Computed values

LDA predicts that NaTaO3 perovskite (relaxed to zero stress, Pnma symmetry, referred to the pseudocubic cell with a ≤ b ≤ c) (remark: not checked against measurements) has an average inter-octahedral bond angle at the shared anions of 154.9 degrees and a greatest deviation of any interaxial angle from 90° of 0.9 degrees.